| compound | space group | functional | remark | result |
|---|---|---|---|---|
| YSc2Ni3 | P4/mmm | PET-OMat-S (machine-learned potential) | - | elastic tensor component C44 34.38 GPa; Hill-averaged Poisson ratio 0.333; longitudinal sound velocity v_l (polycrystalline) 4.999 km s⁻¹; polycrystalline transverse sound velocity 2.503 km s⁻¹; elastic Debye temperature θ_D 325.4 K |
| RuCoGaGe | F-43m | PBEsol | - | elastic tensor component C44 44.75 GPa; Hill-averaged Poisson ratio 0.383; longitudinal sound velocity v_l (polycrystalline) 5.337 km s⁻¹; polycrystalline transverse sound velocity 2.327 km s⁻¹; elastic Debye temperature θ_D 336.1 K |
| Ca2SnTe3 | P-3m1 | PET-OMat-S (machine-learned potential) | - | elastic tensor component C44 31.49 GPa; Hill-averaged Poisson ratio 0.244; longitudinal sound velocity v_l (polycrystalline) 3.743 km s⁻¹; polycrystalline transverse sound velocity 2.177 km s⁻¹; elastic Debye temperature θ_D 223.9 K |
| BaSb2O6 (barium metaantimonate) | P-31m | HSE06 | - | elastic tensor component C44 34.14 GPa; Hill-averaged Poisson ratio 0.301; longitudinal sound velocity v_l (polycrystalline) 5.305 km s⁻¹; polycrystalline transverse sound velocity 2.833 km s⁻¹; elastic Debye temperature θ_D 375.5 K |
| Ba2Pd6SiAs | R-3m | PET-MAD-S 1.6 (machine-learned potential) | - | elastic tensor component C44 21.49 GPa; Hill-averaged Poisson ratio 0.381; longitudinal sound velocity v_l (polycrystalline) 4.059 km s⁻¹; polycrystalline transverse sound velocity 1.777 km s⁻¹; elastic Debye temperature θ_D 215.3 K |
| ScAgSe2 | P-3m1 | PET-MAD-S 1.6+D3(BJ) (machine-learned potential) | - | elastic tensor component C44 16.06 GPa; Hill-averaged Poisson ratio 0.344; longitudinal sound velocity v_l (polycrystalline) 4.147 km s⁻¹; polycrystalline transverse sound velocity 2.025 km s⁻¹; elastic Debye temperature θ_D 243.7 K |
| K3Ag3As2 | R-3m | r²SCAN | - | elastic tensor component C44 13.27 GPa; Hill-averaged Poisson ratio 0.303; longitudinal sound velocity v_l (polycrystalline) 3.100 km s⁻¹; polycrystalline transverse sound velocity 1.649 km s⁻¹; elastic Debye temperature θ_D 181.4 K |
| Fe3Pt | I4/mmm | MACE-MPA-0 (machine-learned potential) | doubtful: it relaxed to a cell whose proportions differ from the given one's by over 8% | elastic tensor component C44 101.3 GPa; Hill-averaged Poisson ratio 0.395 |
| Cs2NaMnH6 | P-3m1 | MACE-MPA-0 (machine-learned potential) | - | elastic tensor component C44 4.38 GPa; Hill-averaged Poisson ratio 0.314; longitudinal sound velocity v_l (polycrystalline) 3.340 km s⁻¹; polycrystalline transverse sound velocity 1.738 km s⁻¹; elastic Debye temperature θ_D 217.6 K |
| Fe2Co3Pd3 | P3m1 | EAM (force field) | - | elastic tensor component C44 47.27 GPa; Hill-averaged Poisson ratio 0.357; longitudinal sound velocity v_l (polycrystalline) 4.907 km s⁻¹; polycrystalline transverse sound velocity 2.314 km s⁻¹; elastic Debye temperature θ_D 331.4 K |
| double perovskite La2FeCoO6 | R-3 | PET-OMat-S+D3(BJ) (machine-learned potential) | - | elastic tensor component C44 84.54 GPa; Hill-averaged Poisson ratio 0.284; longitudinal sound velocity v_l (polycrystalline) 6.273 km s⁻¹; polycrystalline transverse sound velocity 3.446 km s⁻¹; elastic Debye temperature θ_D 506.0 K |
| Ta2Fe3Co | P6_3/mmc | MACE-MPA-0 (machine-learned potential) | - | elastic tensor component C44 47.64 GPa; Hill-averaged Poisson ratio 0.351; longitudinal sound velocity v_l (polycrystalline) 4.647 km s⁻¹; polycrystalline transverse sound velocity 2.226 km s⁻¹; elastic Debye temperature θ_D 316.5 K |
| Pd6Sn2Si | P-62m | PET-MAD-S 1.6 (machine-learned potential) | - | elastic tensor component C44 52.68 GPa; Hill-averaged Poisson ratio 0.373; longitudinal sound velocity v_l (polycrystalline) 4.251 km s⁻¹; polycrystalline transverse sound velocity 1.916 km s⁻¹; elastic Debye temperature θ_D 254.5 K |
| V2GaC | R-3m | PET-MAD-S 1.6 (machine-learned potential) | - | elastic tensor component C44 104.2 GPa; Hill-averaged Poisson ratio 0.219; longitudinal sound velocity v_l (polycrystalline) 6.689 km s⁻¹; polycrystalline transverse sound velocity 4.013 km s⁻¹; elastic Debye temperature θ_D 579.4 K |
| MgSc2Hf | R-3m | SevenNet-0 (machine-learned potential) | - | elastic tensor component C44 14.34 GPa; Hill-averaged Poisson ratio 0.382; longitudinal sound velocity v_l (polycrystalline) 3.774 km s⁻¹; polycrystalline transverse sound velocity 1.648 km s⁻¹; elastic Debye temperature θ_D 192.2 K |
| Hf2Ta3V2C7 | R3m | PET-OMat-S (machine-learned potential) | - | elastic tensor component C44 208.6 GPa; Hill-averaged Poisson ratio 0.223 |
| Co3Zn | R-3m | SevenNet-l3i5 (machine-learned potential) | - | elastic tensor component C44 52.43 GPa; Hill-averaged Poisson ratio 0.347; longitudinal sound velocity v_l (polycrystalline) 5.388 km s⁻¹; polycrystalline transverse sound velocity 2.606 km s⁻¹; elastic Debye temperature θ_D 383.9 K |
| La2Si2O7 (lanthanum pyrosilicate) | P4_32_12 | PBEsol | - | elastic tensor component C44 14.23 GPa; highest Γ-point phonon frequency of the simulation cell 970.4 cm⁻¹; Hill-averaged Poisson ratio 0.375; longitudinal sound velocity v_l (polycrystalline) 5.848 km s⁻¹; polycrystalline transverse sound velocity 2.616 km s⁻¹; elastic Debye temperature θ_D 366.9 K |
| V4GaGeC2 | P-6m2 | PET-MAD-S 1.6 (machine-learned potential) | - | elastic tensor component C44 143.4 GPa; Hill-averaged Poisson ratio 0.207; longitudinal sound velocity v_l (polycrystalline) 6.804 km s⁻¹; polycrystalline transverse sound velocity 4.137 km s⁻¹; elastic Debye temperature θ_D 597.5 K |
| Fe8Pt | I4/mmm | PET-OMat-S (machine-learned potential) | - | elastic tensor component C44 104.5 GPa; highest Γ-point phonon frequency of the simulation cell 316.7 cm⁻¹; Hill-averaged Poisson ratio 0.293; longitudinal sound velocity v_l (polycrystalline) 5.125 km s⁻¹; polycrystalline transverse sound velocity 2.771 km s⁻¹; elastic Debye temperature θ_D 399.4 K |
| Zr4TiIn3 | I4/mmm | PET-OMAD-S (machine-learned potential) | - | elastic tensor component C44 72.95 GPa; Hill-averaged Poisson ratio 0.299; longitudinal sound velocity v_l (polycrystalline) 4.525 km s⁻¹; polycrystalline transverse sound velocity 2.425 km s⁻¹; elastic Debye temperature θ_D 293.4 K |
| CdSnZn2Te4 | I-4 | PET-OMat-S (machine-learned potential) | doubtful: the cell is unstable against strain in DFT | elastic tensor component C44 8.79 GPa; Hill-averaged Poisson ratio 0.405; longitudinal sound velocity v_l (polycrystalline) 2.904 km s⁻¹; polycrystalline transverse sound velocity 1.162 km s⁻¹; elastic Debye temperature θ_D 119.7 K |
| NiCu2Al | I4/mmm | MACE-MPA-0 (machine-learned potential) | - | elastic tensor component C44 87.26 GPa; Hill-averaged Poisson ratio 0.346 |
| MnPdS2 | R-3m | MACE-MPA-0 (machine-learned potential) | - | elastic tensor component C44 16.63 GPa; Hill-averaged Poisson ratio 0.346; longitudinal sound velocity v_l (polycrystalline) 4.666 km s⁻¹; polycrystalline transverse sound velocity 2.265 km s⁻¹; elastic Debye temperature θ_D 296.1 K |
| SnPt3S4Se4 | P-3m1 | PET-OMat-S+D3(BJ) (machine-learned potential) | doubtful: it relaxed to a cell whose proportions differ from the given one's by over 8% | elastic tensor component C44 30.13 GPa; Hill-averaged Poisson ratio 0.235 |
| BaMgO2 | P3_121 | rigid-ion Morse (force field) | - | elastic tensor component C44 31.12 GPa; Hill-averaged Poisson ratio 0.335; longitudinal sound velocity v_l (polycrystalline) 4.736 km s⁻¹; polycrystalline transverse sound velocity 2.357 km s⁻¹; elastic Debye temperature θ_D 303.8 K |
| Ga3AlN3P | R3m | PET-MAD-S 1.6+D3(BJ) (machine-learned potential) | - | elastic tensor component C44 77.30 GPa; Hill-averaged Poisson ratio 0.257; H_V (empirical estimate) 13.66 GPa |
| Mn2GeSe4 | I-42m | SevenNet-0 (machine-learned potential) | not the ground state | elastic tensor component C44 17.29 GPa; Hill-averaged Poisson ratio 0.297; longitudinal sound velocity v_l (polycrystalline) 3.113 km s⁻¹; polycrystalline transverse sound velocity 1.672 km s⁻¹; elastic Debye temperature θ_D 184.7 K |
| HgGa4As4S | R3m | MACE-MPA-0 (machine-learned potential) | - | elastic tensor component C44 23.88 GPa; Hill-averaged Poisson ratio 0.303; longitudinal sound velocity v_l (polycrystalline) 4.149 km s⁻¹; polycrystalline transverse sound velocity 2.206 km s⁻¹; elastic Debye temperature θ_D 253.1 K |
| Ca2CuSb | I4/mmm | optB88-vdW | - | elastic tensor component C44 26.71 GPa; Hill-averaged Poisson ratio 0.234; longitudinal sound velocity v_l (polycrystalline) 4.412 km s⁻¹; polycrystalline transverse sound velocity 2.600 km s⁻¹; elastic Debye temperature θ_D 291.6 K |
| Cs2BaCdAs2 | P-4m2 | PET-OMAD-S+D3(BJ) (machine-learned potential) | - | elastic tensor component C44 5.73 GPa; Hill-averaged Poisson ratio 0.329; longitudinal sound velocity v_l (polycrystalline) 2.633 km s⁻¹; polycrystalline transverse sound velocity 1.329 km s⁻¹; elastic Debye temperature θ_D 136.9 K |
| Hf2TaC2N | P3m1 | MACE-MPA-0 (machine-learned potential) | - | elastic tensor component C44 170.5 GPa; Hill-averaged Poisson ratio 0.257; longitudinal sound velocity v_l (polycrystalline) 6.274 km s⁻¹; polycrystalline transverse sound velocity 3.589 km s⁻¹; elastic Debye temperature θ_D 521.4 K |